With r2SCAN, we obtain for Y2Co2Zn3 (space group C2/m) a magnetic moment of 0.0 μB/atom.
With r²SCAN+rVV10, we obtain for cadmium manganese selenide (Cd2MnSe3) (space group Cc) a magnetic moment of 0.0 μB/atom.
With r2SCAN, we obtain for La2Ni15In2 intermetallic (space group R-3m) a magnetic moment of 0.3 μB/atom.
Calculations on Al2CoMnPt2Ti2 (space group P-4m2) with r2SCAN yield a magnetic moment of 0.0 μB/atom.
With r2SCAN, we obtain for Sc3MgIn intermetallic (space group Cmcm) a magnetic moment of 0.2 μB/atom.
Calculations on Sr2LaAu intermetallic (space group P4mm) with r2SCAN yield a magnetic moment of 0.0 μB/atom.
With r²SCAN+U+rVV10, we obtain for C3H7NNiO7 (space group P212121) a magnetic moment of 0.0 μB/atom.
With r²SCAN+rVV10, we obtain for C22H34Co2N2O20 (space group P-1) a magnetic moment of 0.0 μB/atom.
With r²SCAN+rVV10, we obtain for Ba2NpSnS6 (space group P21/c) a magnetic moment of 0.3 μB/atom.
With r²SCAN+rVV10, we obtain for palladium vanadium telluride (Pd3VTe4) (space group R3m) a magnetic moment of 0.0 μB/atom.
Calculations on rubidium cobalt selenide (Rb2CoSe2) (space group Ibam) with r²SCAN+rVV10 yield a magnetic moment of 0.0 μB/atom.
Calculations on tungsten fluoride (WF5) (space group C2/c) with r²SCAN+U+rVV10 yield a magnetic moment of 0.2 μB/atom.